Calculated properties

According to PBEsol, from the optical spectrum, BaPb2AuO6 (Cmmm) (wavelength: 633, thickness: 200) has a free-carrier plasma energy of 2.15 eV. According to r²SCAN, Cs2TlSbI6 (Fm-3m, No. 225) has a largest principal effective mass of holes of 0.14 mₑ, an energy separation between the highest and second-highest valence bands at the VBM k-point of 1.31 eV and an average effective mass of the heavier carrier of 0.24 mₑ. According to r2SCAN+rVV10, AcSnBr (P4/nmm, No. 129) has a volume per atom of 31.6 Å³/atom. At the r2SCAN+rVV10 level, KNaTi2O5 (Cm, No. 8) shows a lowest optic-mode frequency ω_opt,min of 86 cm-1, a maximum zone-center phonon frequency with LO-TO splitting of 942 cm-1 and a total width of the hyperbolic bands of 603 cm-1. According to r²SCAN, ReO3 (P6/mmm, No. 191) (remark: the magnetic order is undecided) has a magnetic moment of 0.11 Bohr magnetons per atom. According to r²SCAN, La2CCl (R-3m) has a r2SCAN electron-phonon resistivity at 300 K in the lowest-resistivity direction of 34.44 μΩ-cm, a resistivity ratio of the least conductive to the most conductive direction at the r2SCAN level of 5, a r2SCAN electron-phonon resistivity at 77 K in the Ziman approximation of 6.86 μΩ-cm, a temperature coefficient of resistivity (TCR) due to electron-phonon scattering at 300 K, calculated with r2SCAN of 0.38 % per K, a Drude relaxation time at 300 K (r2SCAN) of 8.4 fs and a r2SCAN plasma frequency of 3.51 eV. According to a learned potential, which relaxed it where DFT didn't, NaSiON (Pnma, No. 62) has a MLFF-relaxed volume of 11.27 Å³/atom, a MLFF formation energy at the MLFF-optimized geometry of -1.872 eV atom⁻¹ and a MLIP hull distance at the MLIP-optimized geometry of 89 meV/atom. At the r²SCAN level, Li3Pt3H4 (Pmmm, No. 47) shows a room-temperature resistivity of 3.4 μΩ-cm. At the r²SCAN level, In2(CN2)3 (C2/m, No. 12) (remark: without LO-TO splitting) shows a highest Γ-point phonon frequency of 2106 cm-1. According to r²SCAN, LuIrAl (Pnma, No. 62) has a flat-surface solar absorptance of 42 %, a localized surface plasmon resonance quality factor −ε_1/ε_2 at 633 nm of 0.11, an optical reflectance for 633 nm light of 55 % and a light transmittance τ_v of a layer of thickness 10 nm under daylight illumination of 29 %. At the r2SCAN, from the optical spectrum level, LuRu3C (Pm-3m, No. 221) shows a free-carrier plasma energy of 4.49 eV. At the PET-OMAD, quasi-harmonic to first order (on a structure that the potential relaxed and DFT didn't) level, Hf2Si (I4/mcm, No. 140) shows an average linear thermal expansion coefficient at 300 K (machine-learning potential) of 10.1 ppm/°C, a Grüneisen γ (300 K, ML potential) of 1.77, an α_a(300 K) from a machine-learned interatomic potential of 6.0 ppm/°C, a linear thermal expansion coefficient along the b axis at 300 K from a machine-learned potential of 6.0 ppm/°C and a thermal expansion coefficient along the c axis at 300 K from a machine-learned potential of 18.2 ppm/°C.